Computed values

According to DFT-PBEsol, Zn substituting for Ag in CaAg2In5 in Immm (1 in 6) has a density of states within about 0.4 eV of the Fermi level of 0.318 states/eV per atom.

At the optB88-vdW level, a neutral Ag vacancy (site 2 of 3) in Sr2Ag4ZnSn3 in P-4m2 (30-atom cell) shows a density of states within about 0.4 eV of the Fermi level of 0.482 states/eV per atom.

According to SG4, neutral molybdenum on the niobium site (Mo_Nb) in tetragonal Mo2W5Nb in I4/mmm, #139 (calculated in a cell of 32 atoms) has a density of states within about 0.4 eV of the Fermi level of 0.468 states/eV per atom.

At the optB88-vdW level, rhombohedral NbTi4CN4 in R-3m, #166 shows a density of states within about 0.4 eV of the Fermi level of 0.406 states/eV per atom.

According to mBEEF, Sn3Ge2 in Cm has a density of states within about 0.4 eV of the Fermi level of 0.080 states/eV per atom.

According to rev-vdW-DF2, monoclinic Pt2TaSe2S3Te in Cm, #8 has a density of states within about 0.4 eV of the Fermi level of 0.325 states/eV per atom and an energy of mixing from TaPt2Se5Te and TaPt2S5Te in the Cm structure of -28.69 meV/atom.

At the DFT-PBEsol level, a rhodium atom occupying an iridium lattice site (Rh_Ir) (site 1 of 2) in orthorhombic Co3Ir3WNb in Amm2, #38 (sublattice concentration 1/12) shows a density of states within about 0.4 eV of the Fermi level of 0.733 states/eV per atom, a net spin moment of the cell of 0.000 μB and a largest spin moment on one atom of 0.000 μB.

At the SG4 level, an indium atom occupying a palladium lattice site (In_Pd) in rhombohedral Al7Pd2Y3 in R-3m, #166 (sublattice concentration 1/8) shows a density of states within about 0.4 eV of the Fermi level of 0.459 states/eV per atom.

According to rev-vdW-DF2, a titanium atom occupying a niobium lattice site (Ti_Nb) (next to 2 Au and 12 Nb) in tetragonal Au2Nb3 in I4/mmm, #139 (sublattice concentration 1/15) has a density of states within about 0.4 eV of the Fermi level of 0.711 states/eV per atom.

At the r2SCAN+SOC level, Hf4FeCu3 in Pmmm shows a density of states within about 0.4 eV of the Fermi level of 0.813 states/eV per atom.

At the DFT-PBEsol level, a neutral vacancy on the ruthenium sublattice (V_Ru) (next to 8 Ru, 2 Ta and 2 Ti) in tetragonal Ru6TaTi in P4/mmm, #123 (calculated in a cell of 32 atoms) shows a density of states within about 0.4 eV of the Fermi level of 1.127 states/eV per atom.

According to HISS, monoclinic AgCu3Pd6Sb2 in Cm, #8 has a density of states within about 0.4 eV of the Fermi level of 0.252 states/eV per atom.

At the DFT-PBEsol level, a neutral vacancy on the titanium sublattice (V_Ti) (site 2 of 3) in monoclinic Ti3Ta2Zr3Si8 in Pm, #6 (calculated in a cell of 32 atoms) shows a density of states within about 0.4 eV of the Fermi level of 0.429 states/eV per atom.

At the DFT-PBEsol level, Co5Pt2Pd in I4/mmm shows a density of states within about 0.4 eV of the Fermi level of 1.159 states/eV per atom, a spin polarisation near the Fermi level of -59.81 % and a largest spin moment on one atom of 1.844 μB.

At the DFT-PBEsol level, a cobalt atom occupying a nickel lattice site (Co_Ni) (site 1 of 3) in orthorhombic CuNi3 in Pmm2, #25 (sublattice concentration 1/24) shows a density of states within about 0.4 eV of the Fermi level of 1.439 states/eV per atom, a spin polarisation near the Fermi level of -55.12 %, a net spin moment of the cell of 13.27 μB and a largest spin moment on one atom of 1.761 μB.

According to r2SCAN+D3(BJ), SnTa2S6 in P-1 has a density of states within about 0.4 eV of the Fermi level of 0.168 states/eV per atom.